DFT results

N_O in a-InGaZnO4 (cooling rate 3 K/ps), O site with Zn–O = 1.99 Å and In–O = 2.03, 2.05 Å before defect formation, E_F = E_CBM, chemical potentials from ½N2 and ½O2
functional: HISS
remark: a learned potential made the glass; not checked against measurements, and a related check on crystals missed; one site in one model
charged-state formation energy (q = +1): 6.42 eV
charged-state formation energy (q = -1): 3.79 eV

Cu(CF3C(O)CC(CF3)O)(cod) adsorbed on Al-terminated θ-CuAl2(001), cod: 1,5-cyclooctadiene
functional: rev-vdW-DF2
remark: this method missed its lab check; some starts fell apart, so it may be short-lived
formation energy relative to Cu(s), CH4(g), H2O(g), HF(g) and H2(g): 15.10 eV

single water molecule incorporated molecularly or as two hydroxyl groups in amorphous indium gallium zinc oxide (In:Ga:Zn = 5:1:3), at a site beside a void where it rests at charge 0 as two hydroxyls, with O bonded to In at 2.09 Å, In at 2.21 Å, and O bonded to Zn at 2.06 Å, In at 2.16 Å, In at 2.45 Å, Fermi level at the conduction band minimum, against water vapour
functional: DD-PBE0
remark: a learned potential made the glass; not checked against measurements, and a related check on crystals missed; without dispersion; one site in one model; includes a lasting rearrangement of the glass
charged-state formation energy (q = 0): -1.22 eV

CCHC(C)O adsorbed on the Ru(10-11) surface
functional: rev-vdW-DF2
remark: this method missed its lab check
ΔE_form with CH4, H2O and H2 gases as the energy reference: 3.90 eV

Al(EtCp)Cl adsorbed on Al-terminated RuAl(100)
functional: r2SCAN+rVV10//rev-vdW-DF2
remark: the same calculation in rev-vdW-DF2 missed its lab check
E_form using solid Al and CH4, HCl and H2 gases as references: 5.42 eV

CH3CHCHC adsorbed on Si-terminated tetragonal WSi2(112)
functional: optB88-vdW//rev-vdW-DF2
remark: the same calculation in rev-vdW-DF2 missed its lab check
E_form using CH4 gas and H2 gas as references: 3.05 eV

cyclo[CCHCHCHCH](ads) on Mo(110)
functional: r2SCAN+rVV10//rev-vdW-DF2
remark: the same calculation in rev-vdW-DF2 missed its lab check
E_form using CH4 gas and H2 gas as references: 4.43 eV

cyclo[CCCH2CH2CCHCH2CH] adsorbed on Rh(211)
functional: rev-vdW-DF2
remark: this method missed its lab check
E_form using CH4 gas and H2 gas as references: 7.16 eV

nitrogen incorporated in place of oxygen in an amorphous oxide of In, Ga and Zn in the atomic ratio 1:3:2, in place of an O atom that was bonded to Ga at 1.82 and 1.88 Å and Zn at 1.94 Å, Fermi level at the bottom of the conduction band, with 1/2 N2 and 1/2 O2 as references
functional: HSE06 (relaxed in HSE06)
remark: a learned potential made the glass; not checked against measurements, and a related check on crystals missed; one site in one model
charged-state formation energy (q = +1): 5.98 eV
charged-state formation energy (q = 0): 4.65 eV
charged-state formation energy (q = -1): 3.56 eV

Sc(CH3)Cl2 adsorbed on Al3Sc(111) exposing both Al and Sc atoms
functional: rev-vdW-DF2
remark: this method missed its lab check
E_form using solid Sc and CH4, HCl and H2 gases as references: -4.69 eV

SiCl2SiCl3 adsorbed at the (011) face of IrSi with Si termination (axis convention b < a < c)
functional: optB88-vdW//rev-vdW-DF2
remark: the same calculation in rev-vdW-DF2 missed its lab check; some starts fell apart, so it may be short-lived
ΔE_form with HCl, SiH4 and H2 gases as the energy reference: -5.85 eV

O vacancy near the interface of monoclinic-phase HfO2(001) on an amorphous SiO2 layer, 6.2 Å into the amorphous SiO2 from interface 2, at a site bonded to 2 Si, Fermi level at the VBM of monoclinic HfO2, against O2 molecules
functional: HSE
remark: one site in one model; includes a wider rearrangement of the stack; not checked against measurements
ΔH_f (q = +1): 3.38 eV

O at an interstitial site in a-In2O3, at a site where it rests at charge 0 as a peroxide ion, with O bonded to In at 2.22 Å, In at 2.28 Å, In at 2.34 Å, and O bonded to In at 2.15 Å, In at 2.51 Å, Fermi level at the conduction band minimum, against ½O2
functional: HSE06 (relaxed in HSE06)
remark: a learned potential made the glass; not checked against measurements, and a related check on crystals missed; one site in one model
charged-state formation energy (q = 0): 0.48 eV
charged-state formation energy (q = -1): 0.27 eV
charged-state formation energy (q = -2): -0.43 eV

MoO(HCl)(NH)Cl2 adsorbed on Mo/N-terminated β-Mo2N(001)
functional: optB88-vdW//rev-vdW-DF2
remark: the same calculation in rev-vdW-DF2 missed its lab check; some starts fell apart, so it may be short-lived
formation energy relative to Mo(s), HCl(g), NH3(g), H2O(g) and H2(g): -5.90 eV

near-interfacial H_i defect in an a-HfO2/a-InGaZnO4 stack, 5.8 Å into the amorphous InGaZnO4 from interface 2, bonded to 1 O at charge +1, bonded to 1 O at charge -1, Fermi level at the VBM of amorphous InGaZnO4, against H2 molecules
functional: HSE
remark: one site in one model; the H stays a proton, with its electrons on the stack's own atoms; not checked against measurements
ΔH_f (q = -1): 3.35 eV

adsorbed cyclo[CH(SiH)CHCHCHCH] on the Si-terminated NbSi2(10-12) surface
functional: RPBE//rev-vdW-DF2
remark: the same calculation in rev-vdW-DF2 missed its lab check
ΔE_form with SiH4, CH4 and H2 gases as the energy reference: 6.33 eV

CH2OH adsorbed on the Ni(111) surface
functional: RPBE//rev-vdW-DF2
remark: the same calculation in rev-vdW-DF2 missed its lab check
ΔE_form with CH4, H2O and H2 gases as the energy reference: 2.09 eV

H at an interstitial site near the interface between HfO2/SiO2 and strained Si0.5Ge0.5(001) (in-plane lattice parameter of Si), 3.0 Å into the amorphous SiO2 from interface 2, the first interface of SiO2 with HfO2, bonded to 1 O at charge +1, bonded to 1 Si at charge -1, Fermi level at the VBM of Si0.5Ge0.5, against H2 molecules
functional: r²SCAN
remark: one site in one model; a lower state of another sort isn't counted; not checked against measurements
ΔH_f (q = +1): 1.75 eV

O-vacancy defect in an a-In-Ga-O film composition of In:Ga = 3:1 (atomic), mean over sites, Fermi level at the conduction band minimum, against ½O2
functional: HISS
remark: a learned potential made the glass; not checked against measurements; some of its traps are shallow in r2SCAN, and may ionise in a larger cell
charged-state formation energy (q = 0): 3.99 eV

intact N2 molecule in the interstitial space of amorphous In–Ga–Zn oxide (In/Ga/Zn = 10/1/1), relative to N2 gas with E_F at the conduction band minimum, for a void-adjacent site whose q = 0 configuration is N2 bound end-on to In at 2.61 Å, distal N not metal-bound
functional: HISS
remark: a learned potential made the glass; not checked against measurements; without dispersion; one site in one model
charged-state formation energy (q = 0): 1.70 eV

fluorine incorporated in place of oxygen in an amorphous oxide of In, Ga and Zn in the atomic ratio 1:1:2, in place of an O atom that was bonded to Ga at 1.80 and 1.88 Å and Zn at 1.96 Å, Fermi level at the bottom of the conduction band, with 1/2 F2 and 1/2 O2 as references
functional: HISS
remark: a learned potential made the glass; not checked against measurements; one site in one model
charged-state formation energy (q = +1): 0.34 eV
charged-state formation energy (q = -1): 0.66 eV

interstitial H near the interfaces of the Si(001)/SiO2/Hf0.5Zr0.5O2 stack, 1.0 Å into the Si from interface 1, the upper (001) face of Si against SiO2, bonded to 2 Si at charge +1, bonded to 1 Si at charge -1, Fermi level at the VBM of Si, against H2 molecules
functional: r²SCAN
remark: one site in one model; not checked against measurements
ΔH_f (q = +1): 0.72 eV

Al(N(CH3)2) adsorbed on Al/Ni-terminated NiAl(110) precovered with 6.4 O per nm², 0.94 nm² cell
functional: RPBE//rev-vdW-DF2
remark: the same calculation in rev-vdW-DF2 missed its lab check on clean surfaces; the search may have missed a lower arrangement of the layer
E_form using solid Al and CH4, NH3 and H2 gases as references: 0.82 eV
E_ads − E_ads(clean surface), positive if weaker: -0.60 eV

interstitial F in amorphous In-Ga-Zn-O with an In:Ga:Zn atomic ratio of 2:1:1, at a site where it rests at charge -1 as a fluoride ion, with F bonded to Ga at 2.03 Å, In at 2.31 Å, Zn at 2.32 Å, Fermi level at the conduction band minimum, against ½F2
functional: HSE06 (relaxed in HSE06)
remark: a learned potential made the glass; not checked against measurements; one site in one model
charged-state formation energy (q = -1): -2.76 eV